DFT results

compound & case & method & remark & result \\
\hline
K/Ta co-substituted Sr$_{4}$Ti$_{3}$O$_{10}$ (Ruddlesden-Popper phase, 1 K replacing Sr and 1 Ta replacing Ti in 2 f.u.) & lowest-energy arrangement found, stress-free, in C2, axes from the undistorted RP structure with a ≤ b & PBEsol on r2SCAN+rVV10 geometries & not checked against measurements & avg. Ti Born effective charge (BEC, aa component) 6.87 e; site-averaged b-axis Born effective charge of titanium 6.86 e; mean Z*$_{cc}$(Ti) 5.48 e; avg. Ta Born effective charge (BEC, aa component) 7.86 e; site-averaged b-axis Born effective charge of tantalum 7.89 e; mean Z*$_{cc}$(Ta) 6.46 e \\
perovskite SrTiO$_{3}$:Bi,Sc (4 Bi_Sr + 4 Sc_Ti per 8 f.u.) & one SQS supercell, zero stress, Cc symmetry, a$_{pc}$ ≤ b$_{pc}$ ≤ c$_{pc}$ & PBEsol on r2SCAN+rVV10 geometries & not checked against measurements & avg. Ti Born effective charge (BEC, aa component) 5.79 e; site-averaged b-axis Born effective charge of titanium 5.51 e; mean Z*$_{cc}$(Ti) 5.51 e; avg. Sc Born effective charge (BEC, aa component) 4.15 e; site-averaged b-axis Born effective charge of scandium 4.25 e; mean Z*$_{cc}$(Sc) 4.25 e \\